First-principles data

compound  space group  system  functional  ionization energy [eV]
(100) In$_{3}$Ga$_{2}$P$_{3}$As$_{2}$ surface  Imm2  6.2 Å film  PBE  5.00